| Formula | Symmetry | Case | Theory | Result | lab value |
|---|---|---|---|---|---|
| Sc2InN3 | I4/mmm | +1.5% biaxial strain in the (001) plane | B3LYP | calculated minimum direct energy gap 2.095 eV | - |
| GaAl2P2Sb | Imm2 | - | GW (G0W0@r2SCAN) | calculated minimum direct energy gap 1.679 eV | - |
| BaSiS3 | C2/m | on the lattice of BaSiSe3 | revM11 | calculated minimum direct energy gap 9.093 eV | - |
| 2H-YCuO2 | P63/mmc | +1.2% shear strain between [11-20] and [1-100] | HSE06 hybrid DFT | calculated minimum direct energy gap 4.088 eV | - |
| HfSnO4 | Cmmm | +0.5% biaxial strain in the (001) plane | DD-r2SCANH | calculated minimum direct energy gap 4.994 eV | - |
| Rb4Br2IClF4 | Amm2 | - | HSE06 hybrid DFT | calculated minimum direct energy gap 3.532 eV; hole effective mass mh* harmonically averaged over directions 2.277 m_e | - |
| Ag2CuPS4 | I-4 | - | DFT (PBEsol) | calculated minimum direct energy gap 1.155 eV | - |
| BeCdO2 | Pmc21 | - | HSE06 hybrid DFT | calculated minimum direct energy gap 2.769 eV; energy relative to the Pmn21 phase -25.91 meV atom⁻¹ | - |
| In3Al2P3As2 | R3m | - | HSE06 hybrid DFT | calculated minimum direct energy gap 1.445 eV | - |
| Ba2SeF2 | I4/mmm | - | HSE06 hybrid DFT | calculated minimum direct energy gap 3.836 eV | - |
| rutile SnO2 | P42/mnm | +1.2% biaxial strain in the (110) plane | HSE06 hybrid DFT | calculated minimum direct energy gap 2.538 eV | SnO2 (P42/mnm): band gap 3.6 eV (n-type) |
| InAl3PSb3 | Pmm2 | - | HSE06 hybrid DFT | calculated minimum direct energy gap 1.126 eV; hole effective mass mh* harmonically averaged over directions 0.200 m_e; Hill shear modulus 32.62 GPa; polycrystalline Young's modulus (Hill) 82.70 GPa; Poisson's ratio νH in the Hill approximation 0.268; calculated Vickers hardness (empirical relation) 4.926 GPa | - |